{"formula": "Ag3 Au2 Mg2 Pd5", "sg": "Cm, #8", "case": "7.5 GPa", "xc": "optB88-vdW", "DOS near EF (about ±0.4 eV) [states/eV per atom]": 0.346}
{"formula": "Hf1 S8 V1 Zr2", "sg": "C222, #21", "xc": "PBEsol+SOC", "DOS near EF (about ±0.4 eV) [states/eV per atom]": 0.377, "maximum local spin moment [μB]": 1.018, "largest absolute orbital contribution to an atom's magnetic moment [μB]": 0.035}
{"formula": "C20H14MnS10", "sg": "P-1, #2", "xc": "r2SCAN+rVV10", "enthalpy of formation [eV per atom]": 0.00}
{"formula": "Cs2YScTe4", "sg": "P-3m1", "xc": "PBEsol", "elastic modulus C13 [GPa]": 20.14, "elastic modulus C33 [GPa]": 59.87, "elastic modulus C44 [GPa]": 20.75, "Voigt-Reuss-Hill Poisson ratio ν_VRH": 0.260, "polycrystalline longitudinal elastic wave velocity vl [km s⁻¹]": 3.213, "S-wave velocity of the polycrystalline material [km s⁻¹]": 1.831}
{"formula": "NbCo2Cu3Al2", "sg": "P3m1", "xc": "SevenNet-0 (machine-learned potential)", "volume per atom [Å^3/atom]": 13.4}
{"formula": "RbYbBr3", "sg": "Pm-3m", "xc": "HSE06+BSE", "n_BSE(589 nm)": 1.914}
{"formula": "YGe2TaO8", "sg": "I-4m2", "xc": "LAK", "me* [mₑ]": 1.87}
{"formula": "Co2PtAl4", "sg": "R-3m", "xc": "WC", "remark": "doubtful: it includes the strain energy of another functional's geometry", "enthalpy of formation [eV per atom]": -0.63}
{"formula": "SiS2 (silicon disulfide)", "sg": "P4_2/nmc, #137", "case": "lattice fixed to that of GeS2", "xc": "r2SCAN+D3(BJ)", "elastic modulus C33 [GPa]": 19.56, "Voigt-Reuss-Hill Poisson ratio ν_VRH": 0.176}
{"formula": "Ni1 O1 Sr3", "sg": "Pm-3m, #221", "xc": "r2SCAN+rVV10", "volume per atom [Å^3/atom]": 25.5}
{"formula": "C3 In4", "sg": "R-3m, #166", "xc": "PBEsol", "bulk modulus B0 [GPa]": 107}
{"formula": "Al1 Ga2 La1 Ni4", "sg": "R-3m, #166", "xc": "HSE06", "calculated electronic band gap [eV]": 0.00}
{"formula": "CsKInBi", "sg": "R3m", "case": "at 1 GPa", "xc": "HSE06", "calculated minimum vertical band gap [eV]": 1.049, "mh* (harmonic average over directions) [mₑ]": 0.581}
{"formula": "Cu1 I1 O1", "sg": "Pna2_1, #33", "xc": "PBEsol0", "calculated electronic band gap [eV]": 1.07}
{"formula": "Mn1 Nb5 Rh4", "sg": "P4/mmm, #123", "xc": "PET-OMat-S (machine-learned potential)", "remark": "doubtful: the cell is unstable against strain in DFT", "elastic modulus C44 [GPa]": 45.28, "Voigt-Reuss-Hill Poisson ratio ν_VRH": 0.388, "polycrystalline longitudinal elastic wave velocity vl [km s⁻¹]": 5.313, "S-wave velocity of the polycrystalline material [km s⁻¹]": 2.276, "θD^el [K]": 305.4}
{"formula": "Mo1 Nb1 S2 Se2", "sg": "R3m, #160", "case": "3 GPa", "xc": "LDA", "calculated electronic band gap [eV]": 0.00}
{"formula": "Al1 Pu3", "sg": "P4mm, #99", "case": "(001) in-plane biaxial strain of +2.4%", "xc": "PET-OMat-S (machine-learned potential)", "ΔE vs. the undeformed cell [meV atom⁻¹]": 5.812, "mean in-plane stress (negative in compression) [GPa]": 1.834}
{"formula": "YBiO4", "sg": "I41/amd", "case": "-0.8% biaxial strain in the (001) plane", "xc": "PBEsol", "calculated electronic band gap [eV]": 0.84}
{"formula": "Ta2VSnSe8", "sg": "P3m1", "case": "-3% uniaxial strain along [11-20], other dimensions held", "xc": "HSE06", "calculated electronic band gap [eV]": 0.00}
{"formula": "Hf2Sn3S4Se6", "sg": "P3m1", "case": "+1.5% biaxial strain in the (0001) plane", "xc": "PET-OMat-S+D3(BJ) (machine-learned potential)", "ΔE vs. the undeformed cell [meV atom⁻¹]": 4.246, "mean in-plane stress (negative in compression) [GPa]": 1.857}
{"formula": "Pd3 Pt3 Y2", "sg": "Pmmm, #47", "case": "(001) in-plane biaxial strain of +2%", "xc": "PBEsol", "volume per atom [Å^3/atom]": 16.9}
{"formula": "Au1 F1 Pb1 Te1", "sg": "P4/nmm, #129", "case": "lattice fixed to that of AgPbTeF", "xc": "WC", "calculated electronic band gap [eV]": 0.33}
{"formula": "Si3CGe2", "sg": "P-4m2", "xc": "PBEsol+D3(BJ)", "calculated electronic band gap [eV]": 0.00}
{"formula": "Fe2 Pt7", "sg": "Fmmm, #69", "xc": "PBEsol", "remark": "without LO-TO splitting", "top zone-centre optical mode [1/cm]": 233}
{"formula": "Ti4Mo", "sg": "I4/m", "case": "+1.5% uniaxial strain along [100], other dimensions held", "xc": "PET-OMat-S (machine-learned potential)", "ΔE vs. the undeformed cell [meV atom⁻¹]": 1.775, "axial stress under uniaxial loading (tensile positive) [GPa]": 2.224}
{"formula": "InAlS2Se", "sg": "Cmc21", "xc": "MACE-MPA-0+D3(BJ) (machine-learned potential)", "enthalpy of formation [eV per atom]": -0.84}
{"formula": "ZnMoO4", "sg": "I41/a", "xc": "r2SCAN", "mh* (harmonic average over directions) [mₑ]": 2.953}
{"formula": "Mg4 O8 Sn1 Ti1", "sg": "P-1, #2", "case": "ε_biax = -1.5% in the (001) plane, all other strains zero", "xc": "PBEsol", "me* [mₑ]": 0.95}
{"formula": "C2 I4 O2 Pt2", "sg": "C2/c, #15", "xc": "HSE06+D3", "minimum distance from C to its nearest neighbors [angstrom]": 1.138, "largest C–ligand distance in the first coordination shell [angstrom]": 1.138}
{"formula": "Cr1 Nb5", "sg": "Cmmm, #65", "case": "(001) in-plane biaxial strain of +1%", "xc": "PBEsol", "volume per atom [Å^3/atom]": 16.6}
{"formula": "Al7 As8 In1", "sg": "P-3m1, #164", "case": "lattice fixed to that of Al7InP8", "xc": "HSE06", "calculated electronic band gap [eV]": 0.00}
{"formula": "Hf1 Mo1 O8 Ti1 Zr1", "sg": "P222, #16", "xc": "mTASK", "maximum local spin moment [μB]": 1.773}